Calculated properties

According to r²SCAN+rVV10, the band of the Hf-O stretch of OH bonded to Hf (mixed with the motion of the slab's own bonds; Hf-O stretch of O bonded to Hf and Si; 2 modes per cell) at the reacting site after the step O-Hf(C5H5)2Cl* + H2O → O-Hf(C5H5)2(OH)* + HCl (earlier: HfCp2Cl2 binds at O-H and loses Cl as HCl) on α-cristobalite SiO2(101) with 4.9 single silanols per nm² (1.6 nm² cell) (remark: the product may have lower forms) has a mean bond length ⟨r⟩ of the stretching bonds of 2.007 angstrom and a Cartesian force constant of the bonded pair projected onto the bond axis of 14.7 eV/Å². According to r²SCAN+rVV10, the band of the antisymmetric Ir-O stretch of O bonded to C and Ir (mixed with the C-C stretch of CH3 bonded to C; one mode per cell) at the reacting site after the step Si-H* + Ir(acac)3 → Si-Ir(acac)2* + Hacac on H-passivated Si(100)-2×1 surface made up of H–Si–Si–H dimers (cell area 1.2 nm²) (remark: the product may have lower forms) has a mean bond length ⟨r⟩ of the stretching bonds of 2.006 angstrom, a Cartesian force constant of the bonded pair projected onto the bond axis of 11.3 eV/Å² and a contribution of the assigned motion to the band of 47 %. According to r²SCAN+rVV10, the band of the N-H stretch of NH bonded to two Si (one mode per cell) at the reacting site after the step N-H* + HfI4 → N-HfI3* + HI on β-phase Si3N4 (0001) surface with areal densities of 6.0 NH2/nm² and 6.0 NH/nm² (cell area 1.5 nm²) (remark: the product may have lower forms) has a mean bond length ⟨r⟩ of the stretching bonds of 1.013 angstrom and a Cartesian force constant of the bonded pair projected onto the bond axis of 41.1 eV/Å². At the r²SCAN+rVV10 level, the band of the antisymmetric Mo-N stretch of NH bonded to two Mo and N (mixed with the skeletal bend at NH bonded to two Mo and N; one mode per cell) at the reacting site after the step N2H4 → NHNH2* + H* (N2H4 dissociates at a bond to H) on Mo(110)-(2×1)-O surface, 0.5 ML O in threefold hollows (cell area 1.1 nm²) (remark: the product may have lower forms) shows a mean bond length ⟨r⟩ of the stretching bonds of 2.144 angstrom, a Cartesian force constant of the bonded pair projected onto the bond axis of 8.7 eV/Å² and a contribution of the assigned motion to the band of 53 %. At the r²SCAN+rVV10 level, the band of the O-H stretch of weakly hydrogen-bonded OH bonded to Ga and W (one mode per cell) at the reacting site before the step O-H* + O-WF5* → (O)2WF4* + HF (earlier: WF6 binds at O-H and loses F as HF) on amorphous InGaZnO4 surface with 6.9 OH groups per nm² (cell area 1.2 nm²) (remark: one small patch, and a learned potential made the glass) shows a mean bond length ⟨r⟩ of the stretching bonds of 0.971 angstrom, a Cartesian force constant of the bonded pair projected onto the bond axis of 45.3 eV/Å² and a d(H···O) of 2.26 angstrom. At the PBEsol level, the band of the symmetric C-H stretch of CH3 bonded to Al (one mode per cell) at the reacting site before the step Cl* + AlMe2* → AlMe2Cl (earlier: AlMe2Cl monomer dissociates at its bond to Cl) on clean Ir(111) surface (cell area 1.0 nm²) shows a mean bond length ⟨r⟩ of the stretching bonds of 1.103 angstrom. At the r²SCAN+rVV10 level, the band of the Al-N stretch of NH2 bonded to Al and Hf (one mode per cell) at the reacting site after the step N-H* + Hf(NMe2)4 → N-Hf(NMe2)3* + HNMe2 on saturated AlN(10-10) with one Al–NH2 bond per topmost Al and one N–H bond per topmost N (cell area 0.9 nm²) (remark: the product may have lower forms) shows a mean bond length ⟨r⟩ of the stretching bonds of 1.871 angstrom. According to r²SCAN+rVV10, the band of the symmetric Al-Mo stretch of Mo bonded to four Al, two Cl and O (mixed with the motion of the slab's own bonds; Mo-Cl stretch of Cl bonded to Mo; one mode per cell) at the reacting site after the step MoO2Cl2 → MoOCl2* + O* on clean Al(111) surface (cell area 1.1 nm²) (remark: the product may have lower forms) has a mean bond length ⟨r⟩ of the stretching bonds of 2.614 angstrom and a Cartesian force constant of the bonded pair projected onto the bond axis of 4.8 eV/Å². According to rev-vdW-DF2, the band of the antisymmetric N-C stretch of CH3 bonded to N (the highest in wavenumber of 3 such; one mode per cell) at the reacting site after the step Ti(NMe2)4 → Ti(NMe2)3* + NMe2* on bare Ru(0001) (1.0 nm² cell) (remark: the product may have lower forms) has a mean bond length ⟨r⟩ of the stretching bonds of 1.449 angstrom. According to rev-vdW-DF2, the band of the antisymmetric Ge-B stretch of BH2 bonded to two Ge (mixed with the motion of the slab's own bonds; one mode per cell) at the reacting site after the step B2H6(g) → BH3* + BH3(g) (at two bonded surface atoms (bare Ge and bare Ge)) on otherwise H-covered Ge(110) (1.4 nm² cell) (remark: the product may have lower forms) has a mean bond length ⟨r⟩ of the stretching bonds of 2.262 angstrom. According to rev-vdW-DF2, the band of the antisymmetric Hf-Cl stretch of Cl bonded to Hf (one mode per cell) at the reacting site after the step HfCl4 → HfCl3* + Cl* on clean Co(0001) surface (cell area 0.8 nm²) (remark: the product may have lower forms) has a mean bond length ⟨r⟩ of the stretching bonds of 2.369 angstrom. At the rev-vdW-DF2 level, the band of the Al-Cl stretch of Cl bonded to Al and Rh (one mode per cell) at the reacting site after the step AlCl3 → AlCl2* + Cl* on clean Rh(111) surface (cell area 1.0 nm²) (remark: the product may have lower forms) shows a mean bond length ⟨r⟩ of the stretching bonds of 2.257 angstrom. According to rev-vdW-DF2, the band of the Si-O stretch of O bonded to Hf and Si (one mode per cell) at the reacting site after the step O-H* + SiMe3Cl → O-SiMe3* + HCl on (-111) facet of monoclinic HfO2 hydroxylated to 2.3 terminal and 2.3 bridging OH sites per nm² (cell area 1.3 nm²) (remark: the product may have lower forms) has a mean bond length ⟨r⟩ of the stretching bonds of 1.654 angstrom. At the r²SCAN+rVV10 level, the band of the Si-O stretch of O bonded to three La and Si (mixed with the symmetric La-O stretch of O bonded to three La and Si; one mode per cell) at the reacting site after the step O-H* + SiMe3(NMe2) → O-SiMe3* + HNMe2 on La2O3(0001) (hexagonal, hydroxylated, 10.0 OH/nm²) (cell area 1.2 nm²) (remark: one of several forms of this termination; the product may have lower forms) shows a mean bond length ⟨r⟩ of the stretching bonds of 1.623 angstrom, a Cartesian force constant of the bonded pair projected onto the bond axis of 27.1 eV/Å² and a contribution of the assigned motion to the band of 75 %. At the r²SCAN+rVV10 level, the band of the symmetric Mo-Cl stretch of Cl bonded to Mo (mixed with the motion of the slab's own bonds; skeletal bend at Mo bonded to three Cl and two O; one mode per cell) at the reacting site after the step O-MoCl4* + H2O → O-MoCl3(OH)* + HCl (earlier: MoCl5 binds at O-H and loses Cl as HCl) on hydroxylated α-Al2O3(0001) surface with 15.3 bridging OH groups per nm² (cell area 1.4 nm²) (remark: the product may have lower forms) shows a mean bond length ⟨r⟩ of the stretching bonds of 2.342 angstrom and a Cartesian force constant of the bonded pair projected onto the bond axis of 9.6 eV/Å².